1. H diffusion along the Σ7 (0001) twist grain boundary in hcp Ru: DFT-PBEsol (remark: the same calculation in r2SCAN missed its lab check) ΔE_seg (reference: most stable solute site in bulk Ru, negative = segregation favored) -0.23 eV